Simulation summary

formula  space group  case  theory  remark  result
Nb4AlC3  P63/mmc  dilute Si solute  r²SCAN  it replaces Al  enthalpy of solution at saturation 1.26 eV; volume change -2.5 Å³ per solute atom
alpha-Al2O3  R-3c  C–C defect pair (C_O–C_O)  PBE0  a level of C_O–C_O may be missing  (2+/1+) CTL above the VBM 3.96 eV; (1+/0) CTL above the VBM 4.49 eV; acceptor ionization energy (0/1-) 5.18 eV; (1-/2-) CTL above the VBM 5.69 eV
GeO2  -  N migration by the interstitial mechanism, rutile, charge +1  HSE06  this method missed its lab check  3D migration barrier 0.95 eV
Mg3WN4  Pmn21  W vacancy defect (Vac_W), growth conditions giving the lowest defect formation energy  r2SCAN with HSE06 band edges  further charges may be stable  E_form at the VBM (q = -2) 14.59 eV; E_form at the VBM (q = -3) 19.20 eV; E_form at the VBM (q = -4) 23.29 eV; E_form at the VBM (q = -5) 27.79 eV; E_form at the VBM (q = -6) 33.13 eV